Gd2Ir3Ge5 (#72), 193Ir Mössbauer resonance by DFT-r2SCAN => average isomer shift relative to Ir metal -0.03 mm/s
K2MgHF3 (Immm) by DFT-r2SCAN => K 3p orbital occupancy per atom 6.0, centroid of the occupied K 3p PDOS (E_VBM = 0) -11.88 eV, H 1s orbital occupancy per atom 1.7, centroid of the occupied H 1s PDOS (E_VBM = 0) -0.54 eV, F 2p orbital occupancy per atom 5.8, centroid of the occupied F 2p PDOS (E_VBM = 0) -3.24 eV
LaZn2InAl (#119) by DFT-r2SCAN => ratio of absorption cross-section to particle volume for a small sphere suspended in water at wavelengths of 400 to 700 nm 12 μm²/μm³, ratio of absorption cross-section to particle volume for a small sphere suspended in water at wavelengths of 700 to 1350 nm 4.8 μm²/μm³
Bi2Pd(SeO3)4 (#14) by DFT-r2SCAN => atomic volume 16 Å^3/atom